We ran r²SCAN, for the best-conducting or the mean polarisation on RhZn7 (space group Fm-3m) and found that its lowest plasmon energy (best-conducting or mean polarization) is 13.44 eV.
When a (3-1-21) slab of Chevrel-phase Mo3S4 is calculated with r2SCAN meta-GGA, the surface formation energy is 0.55 J/m2.